Calculated properties

formula & space group & method & distance to the next valence band of its spin [eV] \\
\hline
Cs$_{2}$Na$_{2}$IrO$_{4}$ & C2/m, #12 & r²SCAN & 0.24 \\